crystal, space group, case, method, remark, result
adlayer of CuCp on Cu(111), -, 1.41 nm² surface supercell, rev-vdW-DF2, -, "work function Φ at 2.8 nm⁻² 4.46 eV; mean net charge per adsorbate from Bader analysis, coverage 2.8 per nm² -0.11 e; work function Φ at 3.5 nm⁻² 4.57 eV; mean net charge per adsorbate from Bader analysis, coverage 3.5 per nm² -0.09 e; work function Φ at 5.0 nm⁻² 4.76 eV; mean net charge per adsorbate from Bader analysis, coverage 5.0 per nm² -0.07 e"
adlayer of cymene on Ru(10-15), -, "1.69 nm² cell, cymene: p-cymene", rev-vdW-DF2, -, "work function Φ at 2.4 nm⁻² 3.29 eV; mean net charge per adsorbate from Bader analysis, coverage 2.4 per nm² -0.49 e"
an adlayer of CHC on Ni/Si-terminated NiSi(111), -, 1.16 nm² cell, rev-vdW-DF2, the surface itself rearranges, "work function Φ at 2.6 nm⁻² 4.60 eV; mean net charge per adsorbate from Bader analysis, coverage 2.6 per nm² -2.30 e; work function Φ at 4.3 nm⁻² 4.29 eV; mean net charge per adsorbate from Bader analysis, coverage 4.3 per nm² -2.27 e; work function Φ at 5.2 nm⁻² 4.13 eV; mean net charge per adsorbate from Bader analysis, coverage 5.2 per nm² -2.16 e"
molybdenum, Im-3m, "freestanding 0.46 nm thick membrane with (111) surface orientation, made, number of atomic layers N = 5", r2SCAN, this method missed its lab check on elements' work functions, electron work function 3.87 eV
"initially bare Pt(110), after adsorbing 2.3 Cl per nm²", -, 0.87 nm² cell, rev-vdW-DF2//r2SCAN+rVV10, its electronic state is in doubt; r2SCAN+rVV10 missed its lab check on level shifts; r2SCAN+rVV10's magnetism here may be an artefact, "E_vac − E_F 5.69 eV; modification-induced work function change, ΔΦ 0.12 eV"
pseudomorphic Pd/Zn(0001), -, film thickness of 2 monolayers, r2SCAN+rVV10, -, "E_vac − E_F 5.55 eV; d_min(first layer–Zn_sub) 2.62 Å; atoms-in-molecules (AIM) charge per atom of the first layer -0.13 e; top-layer spin magnetic moment per atom (Hirshfeld, absolute value) 0.00 μ_B; top-layer ε_d relative to E_F -2.05 eV"
NH/NiAl(100) adlayer system with Al termination, -, 1.0 nm² surface supercell, rev-vdW-DF2, the surface itself rearranges, "work function Φ at 6.0 nm⁻² 2.73 eV; mean net charge per adsorbate from Bader analysis, coverage 6.0 per nm² -1.67 e; work function Φ at 8.0 nm⁻² 2.63 eV; mean net charge per adsorbate from Bader analysis, coverage 8.0 per nm² -1.67 e; work function Φ at 12.1 nm⁻² 2.44 eV; mean net charge per adsorbate from Bader analysis, coverage 12.1 per nm² -1.66 e"
pseudomorphic Nb overlayer on clean MgO(100), -, film thickness of 3 monolayers, r2SCAN+rVV10, -, "E_vac − E_F 4.37 eV; d_min(first layer–O_sub) 2.32 Å; atoms-in-molecules (AIM) charge per atom of the first layer -0.05 e; top-layer spin magnetic moment per atom (Hirshfeld, absolute value) 0.00 μ_B; top-layer ε_d relative to E_F 0.78 eV"